First-principles data

The (10-1) facet of LuTa3O9 [#11] (2 O termination above Lu and O) was studied in r²SCAN, where its displacement of surface oxygen atoms away from the middle of the slab equals -0.01 Å.